Crystal, Symmetry, Functional, Remark, ΔE_f [eV atom⁻¹], measured
MgCd4Se5, Cm, vdW-DF3-opt2, doubtful: it includes the strain energy of another functional's geometry, -0.70, -
Mg4ZnCd3S8, P1, hybrid DFT (HSE06), -, -1.17, -
La2W2O9, P-1, rev-vdW-DF2, doubtful: it includes the strain energy of another functional's geometry, -2.96, formation enthalpy -3707 kJ/mol
Cd₄AsSe₂I, "I4̄, tetragonal", DFT (r2SCAN), -, -0.59, -
Al₉Mn₃Si, "P6₃/mmc, hexagonal", r²SCAN+rVV10, -, -0.26, -
SrSbO₃, "R3, rhombohedral", PBEsol+D3(BJ), -, -2.15, -
Ca4Cu6AlInSn8, I-42m, PET-OMat-S (machine-learned potential), -, -0.29, -
AuV₄SiC₂, "P6̄m2, hexagonal", r²SCAN+SOC, doubtful: it includes the strain energy of another functional's geometry, -0.54, -